Calculated properties

PBEsol predicts that Ga2AlAg3Sc3Li3 [Imm2] has a shear modulus (Hill average) of 48.80 GPa, a Young's modulus (Hill average) of 122.4 GPa, a highest zone-centre vibration of the computed cell of 399.1 cm⁻¹, an energy of mixing from LiScAgAl and LiScAgGa in the F-43m structure of 0.232 meV/atom, a Poisson's ratio (Hill average) of 0.254 and a longitudinal speed of sound in a polycrystal of 5.183 km/s.